First-principles data

r2SCAN on HSE06 geometries predicts that the complex formed by a vanadium-on-Si substitution and a F-on-C substitution in 4H-silicon carbide (4H polytype, charge -1, spin 3/2, on the hexagonal site of Si and the quasi-cubic site of C, about Cs symmetry, nucleus: Si with 3 C at 1.86 to 1.93 Å, 2.77 Å from the atom with the most spin, mean of 2 alike) (remark: the isotropic part lacks core polarization) has an A_iso(²⁹Si) of -45.8 MHz and an anisotropic ²⁹Si hyperfine constant b (A∥ = a + 2b) of -6.66 MHz.